Computed values

KLiTlBi (No. 160) by PBEsol+D3(BJ) (remark: doubtful: it relaxed to a cell whose proportions differ from the given one's by over 8%) → V/N 29.8 Å3/atom